DFT results

We ran r2SCAN on I at an interstitial site (I_i) in TiSi2 (Cmcm) (I_Si plus the kicked-out Si atom, p_HI = p_H2 = 1 bar, competing compounds not considered) (remark: not checked against measurements; the lowest interstitial has a host atom off its site, which may take a high barrier to reach; the small cell strains the interstitial, raising its energy) and found that its log₁₀ solubility of I (I/host atomic ratio) at 100 °C is -125.1, its log₁₀ solubility of I (I/host atomic ratio) at 400 °C is -71.8 and its log₁₀ solubility of I (I/host atomic ratio) at 800 °C is -47.0.